{"compound": "GaAl3P4", "space_group": "P-43m", "system": "interstitial As, an ordered alloy", "method": "r2SCAN meta-GGA", "remark": "the spin is unsure; a lower state may be missing; the guest may have taken a host atom's site", "number of unpaired electrons (q = +4)": 1, "As local moment for q = +4 (PAW sphere) [μB]": 0.09}
{"compound": "ordered AlSb₀.₅As₀.₅", "space_group": "P4̄m2, No. 115", "system": "substitutional tungsten on the aluminum site (W_Al), an ordered alloy", "method": "r²SCAN+rVV10", "remark": "the spin is unsure", "number of unpaired electrons (q = +1)": 2, "number of unpaired electrons (q = 0)": 3, "W local moment for q = +1 (PAW sphere) [μB]": 1.70, "W local moment for q = 0 (PAW sphere) [μB]": 2.26}
{"compound": "1T-HfS₂", "system": "substitutional iridium on the hafnium site (Ir_Hf)", "method": "r²SCAN+rVV10", "remark": "the spin is unsure", "number of unpaired electrons (q = 0)": 1, "number of unpaired electrons (q = -1)": 0.0}
{"compound": "ordered Mg₀.₇₅Cd₀.₂₅Te", "space_group": "P4̄3m, No. 215", "system": "substitutional niobium on the magnesium site (Nb_Mg), an ordered alloy", "method": "r²SCAN+rVV10", "remark": "the spin is unsure", "number of unpaired electrons (q = +3)": 0.0, "number of unpaired electrons (q = +2)": 1, "number of unpaired electrons (q = +1)": 2, "number of unpaired electrons (q = 0)": 3, "Nb local moment for q = +2 (PAW sphere) [μB]": 0.81, "Nb local moment for q = +1 (PAW sphere) [μB]": 1.48}